compound, space group, system, functional, result
Cd2ZnTe3, Cc, at 300 K, r²SCAN+rVV10, lattice thermal conductivity (a) 4.3 W/(m K); lattice thermal conductivity (b) 3.9 W/(m K); lattice thermal conductivity (c) 3.9 W/(m K)
NiO8P2Sn, "P2_1/m, No. 11", at 300 K, r²SCAN+U, lattice thermal conductivity (a) 7.8 W/(m K); lattice thermal conductivity (b) 8.0 W/(m K); lattice thermal conductivity (c) 6.3 W/(m K)
Sm3GaO6, Cmc21, at 600 K, r2SCAN, lattice thermal conductivity 2.7 W/(m K); isotopically pure lattice thermal conductivity 2.7 W/(m K); lattice thermal conductivity in 100 nm grains 2.1 W/(m K); lattice thermal diffusivity 0.98 mm²/s; isochoric heat capacity 2.74 MJ/(m³ K); heat capacity weighted anharmonic linewidth percent of frequency 4.3
ordered In0.75Ga0.25N, "Cm, No. 8", at 300 K, r2SCAN, lattice thermal conductivity (a) 54 W/(m K); lattice thermal conductivity (b) 63 W/(m K); lattice thermal conductivity (c) 56 W/(m K)
CdCl2, "R-3m, No. 166", at 300 K, r²SCAN+rVV10, lattice thermal conductivity (a) 3.6 W/(m K); lattice thermal conductivity (b) 3.6 W/(m K); lattice thermal conductivity (c) 0.89 W/(m K)
h-BN, "P6_3/mmc, No. 194", at 600 K, r²SCAN+rVV10, lattice thermal conductivity 130 W/(m K); isotopically pure lattice thermal conductivity 150 W/(m K); lattice thermal conductivity in 100 nm grains 92 W/(m K); lattice thermal diffusivity 40 mm²/s; isochoric heat capacity 3.27 MJ/(m³ K); heat capacity weighted anharmonic linewidth percent of frequency 0.82
alpha-PtO2, P-3m1, at 300 K, r²SCAN+rVV10, lattice thermal conductivity 280 W/(m K); isotopically pure lattice thermal conductivity 300 W/(m K); lattice thermal conductivity in 100 nm grains 71 W/(m K); lattice thermal diffusivity 110 mm²/s; isochoric heat capacity 2.54 MJ/(m³ K); heat capacity weighted anharmonic linewidth percent of frequency 0.17
ordered In0.2Al0.8Sb, "Imm2, No. 44", at 600 K, r²SCAN+rVV10, lattice thermal conductivity 8.4 W/(m K); isotopically pure lattice thermal conductivity 8.5 W/(m K); lattice thermal conductivity in 100 nm grains 3.7 W/(m K); lattice thermal diffusivity 6.3 mm²/s; isochoric heat capacity 1.34 MJ/(m³ K); heat capacity weighted anharmonic linewidth percent of frequency 1.1
A-type Gd2O3, -, at 600 K, r2SCAN, lattice thermal conductivity 2.5 W/(m K); isotopically pure lattice thermal conductivity 2.5 W/(m K); lattice thermal conductivity in 100 nm grains 2.2 W/(m K); lattice thermal diffusivity 0.92 mm²/s; isochoric heat capacity 2.78 MJ/(m³ K); heat capacity weighted anharmonic linewidth percent of frequency 7.4
Cu2MnSiTe4, "I-42m, No. 121", at 600 K, r²SCAN+rVV10, lattice thermal conductivity (a) 2.9 W/(m K); lattice thermal conductivity (b) 2.9 W/(m K); lattice thermal conductivity (c) 2.5 W/(m K)
ordered In1.5Ga0.5O3, "R-3, No. 148", at 300 K, r2SCAN, lattice thermal conductivity 12 W/(m K); isotopically pure lattice thermal conductivity 12 W/(m K); lattice thermal conductivity in 100 nm grains 6.0 W/(m K); lattice thermal diffusivity 4.4 mm²/s; isochoric heat capacity 2.67 MJ/(m³ K); heat capacity weighted anharmonic linewidth percent of frequency 2.0
GeN3P, "P2_1, No. 4", at 600 K, r2SCAN, lattice thermal conductivity 24 W/(m K); isotopically pure lattice thermal conductivity 24 W/(m K); lattice thermal conductivity in 100 nm grains 11 W/(m K); lattice thermal diffusivity 8.2 mm²/s; isochoric heat capacity 2.90 MJ/(m³ K); heat capacity weighted anharmonic linewidth percent of frequency 1.3
BaCo3O6, "C2/m, No. 12", at 600 K, r²SCAN+U, lattice thermal conductivity (a) 18 W/(m K); lattice thermal conductivity (b) 17 W/(m K); lattice thermal conductivity (c) 3.6 W/(m K)
InGaN2, I-42d, at 600 K, r2SCAN, lattice thermal conductivity (a) 27 W/(m K); lattice thermal conductivity (b) 27 W/(m K); lattice thermal conductivity (c) 26 W/(m K)
AgO6V2, "P-1, No. 2", at 600 K, r2SCAN, lattice thermal conductivity (a) 3.9 W/(m K); lattice thermal conductivity (b) 3.0 W/(m K); lattice thermal conductivity (c) 2.7 W/(m K)